- Ce₃NdPm₂N₆ in C2/m: r²SCAN μ_tot (excl. Nd 4f and Pm 4f moments) 0.00 μB per formula unit